rev-vdW-DF2 gives an ordered monolayer of the thiol C11H24S (R-SH → RS* + H*, R = undecyl, H* on a surface anion) on clean rutile TiO2(110) slab (2.61 molecules/nm², 1 per cell) (remark: this kind of calculation missed its lab check; sensitive to the slab's thickness; such tilts were far too large) a tilt of the tails from the surface normal of 63 degrees.
PBEsol on HSE06 geometries predicts that substitutional Sb on the La site (SbLa) in hexagonal lanthanum oxide (P-3m1, No. 164) (charge +1, spin 1/2, about C3v symmetry, nucleus: Sb with 4 O at 1.99 Å, part of the defect and with the most spin) (remark: this charge is never the stable one; the isotropic part lacks core polarization; in a test radical the isotropic part was over 25% off the all-electron value) has an isotropic ¹²¹Sb hyperfine coupling a of 7313 MHz and an axial ¹²¹Sb hyperfine coupling b (A∥ = a + 2b) of 147 MHz.
r²SCAN+rVV10 with HSE06 band edges gives a Mn interstitial defect (Mn_i) in aluminum antimonide (at the chemical-potential limit giving the lowest formation energy, Δμ(Mn) = -0.45 eV (elemental reference)) (remark: a lower state may be missing; not checked against measurements) a formation energy with Fermi level at valence band top (charge +2) of 0.47 eV, a formation energy with Fermi level at valence band top (charge +1) of 1.23 eV, a formation energy with Fermi level at valence band top (charge 0) of 2.60 eV, a formation energy with Fermi level at valence band top (charge -2) of 5.96 eV and a formation energy with Fermi level in mid gap of 2.11 eV.
HISS predicts that P on Si's site with added H near the interface of HfSiO4 on Si(001) (3.2 Å into the Si from interface 1, the upper (001) face of Si against HfSiO4) (remark: one site in one model; its depth differs with its charge; not checked against measurements) has a binding energy (positive if bound) relative to a free H atom (charge +1 before and after) of 1.28 eV, a binding energy (positive if bound) relative to a free H atom (Fermi level at the VBM of Si) of 2.73 eV and a binding energy (positive if bound) relative to a free H atom (Fermi level at mid-gap of Si) of 2.02 eV.
r²SCAN molecular dynamics gives a knocked-on aluminum atom in aluminum nitride (P63mc, No. 186) (WZ, 4 bonds to N, 192-atom cell, 0 K, knock-on ≈3° off [10-10], 59° from head-on with a bonded atom, impact parameter b = 0.5 Å to N 3.6 Å ahead) a farthest excursion of the struck atom (after a recoil of 97.2 eV) of 5.07 Å and a farthest excursion of the struck atom (after a recoil of 106 eV) of 5.35 Å.
r²SCAN ΔSCF on r²SCAN+rVV10 geometries gives a C atom (bonded to O and Co) of intact adsorbed Co(CO)3(NO) on bare Mo(110) (coverage 0.89 per nm²) (remark: not checked against measurements) a core-level C 1s binding-energy shift (relative to C bonded to O and Co in gaseous Co(CO)3(NO), after adding the adsorbate-free surface's work function) of -3.36 eV, an initial-state part of the C 1s shift (relative to C bonded to O and Co in gaseous Co(CO)3(NO), after adding the adsorbate-free surface's work function) of -0.67 eV and a final-state (screening) part of the C 1s shift (relative to C bonded to O and Co in gaseous Co(CO)3(NO), after adding the adsorbate-free surface's work function) of -2.69 eV.
DD-r²SCAN predicts that substitutional As on the O site (AsO) in monoclinic zirconia (at the O site with 3 Zr neighbors (average distance 2.09 Å), spin moment 1 μB in the +6 charge state and 0 μB in the +5 charge state, with the +5 charge state in a metastable structure) (remark: it has rearranged away from the named sites; one charge is never the lowest (negative U); an unsure charge correction) has a mass-weighted displacement ΔQ between the charge states (+6/+5) of 3.74 amu^½ Å and a largest displacement of an atom between the charge states (+6/+5) of 0.38 Å.
HSE06 gives F on O's site in amorphous InGaZnO4 of low density (5.53 g/cm³) (at an O site originally bonded to Zn at 1.82 Å, Ga at 1.90 Å, In at 2.21 Å, In at 2.49 Å, Fermi level at the conduction band minimum, against ½F2 and ½O2) (remark: a learned potential made the glass; not checked against measurements; one site in one model) a formation energy (charge +1) of -0.04 eV.